DFT results

GGA-PBEsol predicts that La3Zn2Sn2 [Immm] has a mass density of 6.79 g/cm³, an energy above the convex hull of competing phases of 13 meV per atom and a density of states at the Fermi level of 0.77 per eV per atom.

As measured, Tl2SiS3 (P-1) has a density of 5.62 g/cm³ (triclinic, experimental density). r²SCAN+rVV10 predicts that Tl2SiS3 [P-1] has a mass density of 5.71 g/cm³, an energy above the convex hull of competing phases of -11 meV per atom and a cohesive energy of 3.82 eV atom⁻¹.

r²SCAN predicts that V3Te2 [I4/mmm] has a mass density of 6.46 g/cm³, an energy above the convex hull of competing phases of 248 meV per atom, a cohesive energy of 3.97 eV atom⁻¹ and a density of states at the Fermi level of 0.52 per eV per atom.

r²SCAN predicts that In12V3WO28 [Imm2] has a mass density of 6.73 g/cm³, an energy above the convex hull of competing phases of 57 meV per atom and a cohesive energy of 4.97 eV atom⁻¹.

r²SCAN+rVV10 gives Mg5Ta3N8 [R-3m] a mass density of 7.83 g/cm³, an energy above the convex hull of competing phases of 36 meV per atom, a cohesive energy of 5.89 eV atom⁻¹ and a density of states at the Fermi level of 0.15 per eV per atom.

r²SCAN+U gives InV2O5 [Cmcm] a mass density of 5.08 g/cm³, an energy above the convex hull of competing phases of 50 meV per atom and a density of states at the Fermi level of 0.20 per eV per atom.

r²SCAN predicts that RaSr23Zr4O32 [Cmmm] has a mass density of 4.89 g/cm³, an energy above the convex hull of competing phases of 37 meV per atom and a cohesive energy of 5.75 eV atom⁻¹.

r²SCAN predicts that Li5Pd3 [Cmmm] has a mass density of 5.45 g/cm³, an energy above the convex hull of competing phases of 20 meV per atom, a cohesive energy of 2.87 eV atom⁻¹ and a density of states at the Fermi level of 0.22 per eV per atom.

r²SCAN predicts that Ni4Pb3Sn [Pmmn] has a mass density of 11.09 g/cm³, an energy above the convex hull of competing phases of 74 meV per atom, a cohesive energy of 3.78 eV atom⁻¹ and a density of states at the Fermi level of 0.50 per eV per atom.

r²SCAN+rVV10 predicts that Sm3BiO6 [R-3] has a mass density of 7.61 g/cm³ and an energy above the convex hull of competing phases of 54 meV per atom.

rev-vdW-DF2 gives Ne63Br [Fm-3m] a mass density of 1.51 g/cm³, an energy above the convex hull of competing phases of 25 meV per atom and a density of states at the Fermi level of 0.24 per eV per atom.

PBE0 gives Sr7Mg16InO24 [Fmm2] a mass density of 4.26 g/cm³ and an energy above the convex hull of competing phases of 117 meV per atom.

r²SCAN+rVV10 gives Cr16Ta15VO88 [R3m] a mass density of 4.97 g/cm³, an energy above the convex hull of competing phases of 5 meV per atom and a cohesive energy of 6.03 eV atom⁻¹.

r²SCAN+rVV10 gives YAlSe3 [P21/c] a mass density of 4.41 g/cm³, an energy above the convex hull of competing phases of 50 meV per atom and a cohesive energy of 4.78 eV atom⁻¹.

Experimentally, Tl4SnTe3 (I4/mcm) has a density of 8.6 g/cm³ (tetragonal, directly measured). r²SCAN+rVV10 gives Tl4SnTe3 [I4/mcm] a mass density of 8.63 g/cm³, an energy above the convex hull of competing phases of 5 meV per atom and a cohesive energy of 2.88 eV atom⁻¹.

r²SCAN+rVV10 gives Na2InAlTe4 [I-4] a mass density of 4.14 g/cm³, an energy above the convex hull of competing phases of 13 meV per atom and a cohesive energy of 3.08 eV atom⁻¹.

r²SCAN gives Na4La3Sn4 [Immm] (spin polarisation off) a mass density of 5.07 g/cm³, a cohesive energy of 3.15 eV atom⁻¹ and a density of states at the Fermi level of 0.355 per eV per atom.

r²SCAN gives K2Ti2O5 (potassium dititanate) [C2/m] a mass density of 3.01 g/cm³, an energy above the convex hull of competing phases of 0 meV per atom and a cohesive energy of 5.72 eV atom⁻¹.

r²SCAN+rVV10 gives PbSn4Te5 [R-3m] a mass density of 6.81 g/cm³, an energy above the convex hull of competing phases of 1 meV per atom and a cohesive energy of 3.27 eV atom⁻¹.

r²SCAN predicts that ordered Hf0.0625Zr0.9375O2 [P1] has a mass density of 6.04 g/cm³, an energy above the convex hull of competing phases of 0 meV per atom and a cohesive energy of 7.55 eV atom⁻¹.

r²SCAN+rVV10 predicts that Ba4Zr3TiO12 [P4/mmm] has a mass density of 6.19 g/cm³, an energy above the convex hull of competing phases of 12 meV per atom and a cohesive energy of 6.91 eV atom⁻¹.

r²SCAN+rVV10 predicts that LiTi3S6 [P-3m1] has a mass density of 3.20 g/cm³, an energy above the convex hull of competing phases of 18 meV per atom, a cohesive energy of 5.06 eV atom⁻¹ and a density of states at the Fermi level of 0.36 per eV per atom.

r²SCAN gives CuNbO3 [C2/m] a mass density of 4.71 g/cm³, an energy above the convex hull of competing phases of 49 meV per atom and a cohesive energy of 5.90 eV atom⁻¹.

r²SCAN+rVV10 predicts that CdPd3P16F48 [F-43m] has a mass density of 2.80 g/cm³ and a density of states at the Fermi level of 0.22 per eV per atom.

r²SCAN+rVV10 predicts that half-Heusler YbNiSb has a mass density of 9.46 g/cm³, an energy above the convex hull of competing phases of 57 meV per atom, a cohesive energy of 4.10 eV atom⁻¹ and a density of states at the Fermi level of 2.05 per eV per atom.

r²SCAN+rVV10 gives Y3Pd2Ag3 [Cmcm] a mass density of 7.82 g/cm³, an energy above the convex hull of competing phases of 37 meV per atom, a cohesive energy of 4.47 eV atom⁻¹ and a density of states at the Fermi level of 0.52 per eV per atom.

r²SCAN gives AgAu [R-3m] a mass density of 14.56 g/cm³, an energy above the convex hull of competing phases of 20 meV per atom, a cohesive energy of 3.20 eV atom⁻¹ and a density of states at the Fermi level of 0.26 per eV per atom.

r²SCAN gives NdCo2P2 [I4/mmm] a mass density of 7.21 g/cm³, an energy above the convex hull of competing phases of -3 meV per atom and a density of states at the Fermi level of 0.39 per eV per atom.

r²SCAN gives CdZn4Te5 [I-4] a mass density of 5.64 g/cm³, an energy above the convex hull of competing phases of 4 meV per atom and a cohesive energy of 2.39 eV atom⁻¹.

r²SCAN+rVV10 gives AgBSe2 [I-42d] a mass density of 6.10 g/cm³, an energy above the convex hull of competing phases of 45 meV per atom and a cohesive energy of 3.85 eV atom⁻¹.

Measurements on Sm2S3 (Pnma) find a density of 5.87 g/cm³ (type A). HSE06+D3 gives Sm2S3 (samarium sesquisulfide) [Pnma] a mass density of 6.06 g/cm³ and an energy above the convex hull of competing phases of -80 meV per atom.

r²SCAN+rVV10 predicts that ScNbTe5 [P2_1/m] has a mass density of 6.29 g/cm³, an energy above the convex hull of competing phases of 38 meV per atom, a cohesive energy of 4.10 eV atom⁻¹ and a density of states at the Fermi level of 0.20 per eV per atom.